wurtzite Al₀.₆₇Sc₀.₃₃N(0001) film sandwiched between two Pt(111) electrodes under short-circuit boundary conditions, 8 cation planes thick, ordered alloy with zigzag chains of the rarer cation, fcc Pt strained to fit the film, abrupt single-domain model, with Ta in place of the metal of the electrode's first plane at its top interface, at the bottom electrode by PBEsol with a finer k-mesh on r2SCAN+rVV10 geometries (remark: the same calculation in r2SCAN+rVV10 missed its lab check; an electrode reconstructed; includes any change in the interface's bonding) -> change in electron Schottky barrier height on polarization reversal (P away from minus toward the electrode) -0.39 eV
ferroelectric Pca2_1 ZrO₂(001) film sandwiched between Mo(110) electrodes under short-circuit conditions, 8 cation planes thick, bcc Mo strained to fit the film, abrupt single-domain model, polarization counted from cubic fluorite, with 1/2 F added for each outermost cation at its top interface, at the top electrode by RPBE on r2SCAN+rVV10 geometries (remark: the same calculation in r2SCAN+rVV10 missed its lab check; includes any change in the interface's bonding) -> change in electron Schottky barrier height on polarization reversal (P away from minus toward the electrode) -0.10 eV
ferroelectric Pca2_1 ZrO₂(001) film sandwiched between Rh(111) electrodes under short-circuit conditions, monodomain ferroelectric 8 cation layers thick, fcc Rh strained to be commensurate with it, sharp interfaces, zero of polarization at cubic fluorite by PBEsol on r2SCAN+rVV10 geometries (remark: the same calculation in r2SCAN+rVV10 missed its lab check; includes any change in the interface's bonding) -> change in electron Schottky barrier height on polarization reversal (P away from minus toward the electrode) -0.65 eV
ferroelectric Pca2_1 Hf₀.₅Zr₀.₅O₂(001) film sandwiched between W(110) electrodes under short-circuit conditions, 8 cation planes thick, ordered alloy, bcc W strained to fit the film, abrupt single-domain model, polarization counted from cubic fluorite, with Mo in place of the metal of the electrode's first plane at its top interface, at the top electrode by RPBE on r2SCAN+rVV10 geometries (remark: the same calculation in r2SCAN+rVV10 missed its lab check; includes any change in the interface's bonding) -> change in electron Schottky barrier height on polarization reversal (P away from minus toward the electrode) 0.00 eV
ferroelectric orthorhombic (Pca2_1) Hf₀.₅Zr₀.₅O₂(111) sandwiched between short-circuited Pt(111) electrodes, 6 cation planes thick, ordered alloy, fcc Pt strained to fit the film, abrupt single-domain model, polarization counted from cubic fluorite, with La in place of all the outermost cations and 1/2 O removed for each outermost cation at its top interface, at the top electrode by r2SCAN+rVV10 (remark: this method missed its lab check; an electrode reconstructed; includes any change in the interface's bonding) -> change in electron Schottky barrier height on polarization reversal (P away from minus toward the electrode) 0.38 eV, effective screening length of the metal–ferroelectric interface 0.058 angstrom
ferroelectric o-phase (Pca21) Hf₀.₅Zr₀.₅O₂ (001) layer between two grounded Ti-terminated TiN (111) contacts, 8 cation planes thick, ordered alloy, rock-salt TiN strained to fit the film, abrupt single-domain model, polarization counted from cubic fluorite, with Sc in place of all the outermost cations and 1/2 O removed for each outermost cation at its top interface, at the bottom electrode by r2SCAN+rVV10 (remark: this method missed its lab check; electrons in the film probably pin an interface's barrier; includes any change in the interface's bonding) -> change in electron Schottky barrier height on polarization reversal (P away from minus toward the electrode) 0.45 eV
ferroelectric o-phase (Pca21) Hf₀.₅Zr₀.₅O₂ (001) layer between two grounded O-terminated IrO₂ (100) contacts, 10 cation planes thick, ordered alloy, rutile IrO2 strained to fit the film, abrupt single-domain model, polarization counted from cubic fluorite by spin-polarized r2SCAN+rVV10 on geometries relaxed without spin (remark: the same calculation in r2SCAN+rVV10 missed its lab check; includes any change in the interface's bonding) -> change in electron Schottky barrier height on polarization reversal (P away from minus toward the electrode) 2.02 eV
wurtzite Al₀.₆₇Sc₀.₃₃N(0001) capacitor with Ru(0001) electrodes under short-circuit boundary conditions, 8 cation planes thick, ordered alloy with zigzag chains of the rarer cation, hcp Ru strained to fit the film, abrupt single-domain model, with 2/3 N added for each outermost cation at its top interface, at the bottom electrode by RPBE on r2SCAN+rVV10 geometries (remark: the same calculation in r2SCAN+rVV10 missed its lab check; includes any change in the interface's bonding) -> change in electron Schottky barrier height on polarization reversal (P away from minus toward the electrode) -0.18 eV